Within r²SCAN+rVV10, a W interstitial (W_i) in cristobalite-like GeSe2 (space group I-42d, #122) is found to have a W–Se nearest-neighbour bond length for charge -3 of 2.45 Å and a W–Se nearest-neighbour bond length for charge -4 of 2.43 Å.
A W interstitial (W_i) in 2H-MoSe2 was studied in DD-RSH-CAM (remark: this charge state isn't settled), where its W–Se nearest-neighbour bond length for charge +3 equals 2.56 Å, its W–Se nearest-neighbour bond length for charge +2 equals 2.57 Å and its W–Se nearest-neighbour bond length for charge 0 equals 2.30 Å.